Computed values

Q: What does optB88-vdW//rev-vdW-DF2 give for the reaction Ir(chd)* + O* → Ir* + cyclo[CH(O)CHCH2CH2CHCH]* on Ir(100) (chd: 1,3-cyclohexadiene) (remark: the same calculation in rev-vdW-DF2 missed its lab check; the saddle is only one stage's, and another may be higher; DFT didn't follow the whole path)?
A: The activation barrier from the separately adsorbed reactants is 2.04 eV.